Computed values

Sr₂TiIrO₆ (P4/mmm, no. 123) | DFT (LDA) (remark: doubtful: it includes the strain energy of another functional's geometry) | formation energy: -2.77 eV per atom
HgCdZn2O4 (P3m1) | PET-OMat-S (machine-learned potential) | bulk modulus: 98 GPa
ordered AlP₀.₂₅Sb₀.₂₅As₀.₅ (I4̄, no. 82), (110) in-plane biaxial strain of +2.4% | DFT (r2SCAN) | lattice constant a: 5.784 Å | lattice constant c: 11.76 Å | density: 3.467 g/cm³ | mean distance to the nearest neighbour: 2.471 Å | shortest distance from Sb to its first shell of neighbours: 2.635 Å | longest distance from Sb to its first shell of neighbours: 2.662 Å
La₂CuTiO₆ (P4/mmm, no. 123), at a pressure of 6 GPa | DFT-PBEsol | density of states within about 0.2 eV of the Fermi level: 0.176 states/eV per atom
Hf₅Nb₃C₈ (P4/mmm, no. 123), P4/mmm ordered phase, 17% dissimilar pairs | DFT (r2SCAN) | density of states within about 0.4 eV of the Fermi level: 0.222 states/eV per atom
KAlHf2O6 (P4/mmm) | DFT-PBE (remark: doubtful: the gap is so narrow that the bands may be crossed or inverted) | calculated smallest direct gap: 0.506 eV
Ni₄Ag₅Sn₃ (P3m1, no. 156), at a pressure of 3 GPa | DFT-PBEsol | calculated band gap: 0.00 eV
FeZnAsCl (Cm), +1.2% biaxial strain in the (001) plane | PBE+D3(BJ) | largest spin moment on one atom: 3.168 μB | energy relative to the unstrained cell: 1.309 meV/atom | mean in-plane stress, positive in tension: 0.796 GPa